| crystal | system | functional | remark | d$_{min}$(Al–O) [angstrom] | d$_{max}$(Al–O) [angstrom] |
|---|---|---|---|---|---|
| a-Al$_{2}$O$_{3}$ functionalized with OH at 7.2 groups/nm² | surface Al atom (bonded to 4 O; 3.0 Å below the adsorbate-free surface's top heavy atom) beside reacted W(NtBu)2(NMe2)2 (turned into C12H31N4W (with H from the slab, on O)), coverage 0.45 × 10¹⁴ cm⁻² | r2SCAN+rVV10 | one small patch, and a learned potential made the glass; the surface is metastable, as it has a lower form; other products may be lower | 1.74 | 1.81 |